Computed values

r2SCAN+rVV10 predicts that an m-Hf0.5Zr0.5O2 (110) slab in vacuum (P21/c, 8 cation layers) (interleaved Hf and Zr planes, top and bottom surfaces each with 3 NH3 adsorbed per 38 Å² cell) (remark: not checked against measurements; some molecules are loosely bound and turn easily; sensitive to the arrangement of H) has a cation sublattice layer spacing L1–L2 (L1 at the face with the higher vacuum level E_vac) of 1.439 Å, a cation sublattice layer spacing L2–L3 (L1 at the face with the higher vacuum level E_vac) of 2.150 Å, a cation sublattice layer spacing L3–L4 (L1 at the face with the higher vacuum level E_vac) of 1.492 Å, a cation sublattice layer spacing L4–L5 (L1 at the face with the higher vacuum level E_vac) of 2.126 Å, a cation sublattice layer spacing L5–L6 (L1 at the face with the higher vacuum level E_vac) of 1.491 Å and a cation sublattice layer spacing L6–L7 (L1 at the face with the higher vacuum level E_vac) of 2.148 Å.